DFT results

[r2SCAN ΔSCF on r2SCAN+rVV10 geometries] amorphous Al2O3 with 7.2 OH per nm², C atom (in C2H5Zn; bonded to 3 H and C) of reacted ZnEt2 (split into C2H5Zn (on O) and C2H5 (on Al)), coverage 0.45 per nm² (remark: not checked against measurements; one small patch, and a learned potential made the glass; the surface is metastable, as it has a lower form; other products may be lower): core-level C 1s binding-energy shift (relative to C bonded to 3 H and C in gaseous ZnEt2) = -0.86 eV, initial-state part of the C 1s shift (relative to C bonded to 3 H and C in gaseous ZnEt2) = 0.00 eV, final-state (screening) part of the C 1s shift (relative to C bonded to 3 H and C in gaseous ZnEt2) = -0.86 eV
[HSE06 ΔSCF] SiO2 on the polar faces of 4H-SiC (model 2), C atom (bonded to 4 Si at 1.74 to 1.84 Å; 2.2 Å from the defect's centre; 1.8 Å into the 4H-SiC from the interface at the Si face (0001) of 4H-SiC) at a C dangling bond (backed by three Si, a C adatom over a second-layer C) (charge 0; spin moment 1 μB; 0.4 Å into the amorphous SiO2 from the interface at the Si face (0001) of 4H-SiC) in a stack (remark: atoms' shifts narrowly missed their lab check; one small model of the interface; the mean of any spin-split line): core-level C 1s binding-energy shift (relative to the same atom without the defect) = 0.26 eV